First-principles data

- amorphous InGaZnO4 (cooled at 3 K/ps), Ga atom (bonded to 4 O at 1.83 to 1.87 Å), defect-free, quenched sample 2: LAK on r2SCAN geometries (remark: such values missed their lab check; a learned potential made the glass) ⁷¹Ga quadrupolar coupling constant C_Q 9.7 MHz